Computed values

OFR2 run on Cu4Cd2TiSnSe4Te4 [Amm2] finished: theoretical VBM–CBM gap = 0.21 eV
DFT-HSE06 run on UBC [Cmcm], (100) surface, 9.0 Å film finished: theoretical VBM–CBM gap = 0.00 eV
rVV10 run on TiRh2Si [I4/mmm] finished: theoretical VBM–CBM gap = 0.00 eV
mTASK run on ZrS2 [Fd-3m] finished: theoretical VBM–CBM gap = 1.44 eV [measured: ZrS2 (phase not stated): band gap 1.68 eV (indirect)]
HISS run on MgCdZnSe3 [P63mc] finished: theoretical VBM–CBM gap = 2.50 eV
HSEsol run on NaNiO2 [P21/c] finished: theoretical VBM–CBM gap = 2.03 eV
HISS run on Mg5HfAu6 [C2/m], (100) surface, 7.0 Å film finished: theoretical VBM–CBM gap = 0.00 eV
DFT-HSE06 run on Ti2Sn [I4/mmm], (001) surface, 4.5 Å film finished: theoretical VBM–CBM gap = 0.00 eV